crystal  symmetry  system  expt.  functional  electron affinity [eV]
delta-GaSe  -  nanosheet, 2L  GaSe (phase not stated): electron affinity 3.35 eV  r2SCAN+rVV10  3.68
BAs  -  Al substituting for B in a sheet, 1 in 16  -  DFT-PBE  4.01
SnO  Pmn21  sheet, 1 layer  SnO (P4/nmm): electron affinity 3.8 eV (printed film about 4 nm thick, UPS)  revTPSS  2.95
Al2AsN  Cm  (010) surface plane, 5.4 Å slab  -  DFT (LDA)  3.76